Crystal & System & Functional & Remark & Segregation energy from a substitutional site in bulk RhAl (negative if bound) [eV] \\
\hline
RhAl (CsCl prototype), Σ3 (111)[1$\bar{1}$0] symmetric tilt grain boundary, Cl on Al site & substitutional at the most compressed Al site, one solute per 0.61 nm² & r2SCAN & not checked against measurements; the solute relaxes over 1 Å off that site & -0.39 \\